First-principles data

- MgRh4In3 in I4/mmm: SevenNet-0 (machine-learned potential) formation energy per atom -0.5 eV per atom
- Sc4In3AlN8 in R3m: MACE-MPA-0 (machine-learned potential) Voigt–Reuss–Hill shear modulus 110.9 GPa, Young's modulus (Voigt–Reuss–Hill average) 278.5 GPa, elastic modulus C11 366.5 GPa, elastic modulus C12 131.1 GPa, elastic modulus C13 88.89 GPa, elastic modulus C33 363.0 GPa
- A15 Nb3Al in Pm-3n, Cd substituting for Nb, 1 in 24: DFT (PBEsol) density of electronic states g(E) within roughly 0.4 eV on either side of the Fermi level 1.036 states/eV per atom
- LaCo2BP in I4mm, #107: optB86b-vdW density of electronic states g(E) within roughly 0.4 eV on either side of the Fermi level 0.631 states/eV per atom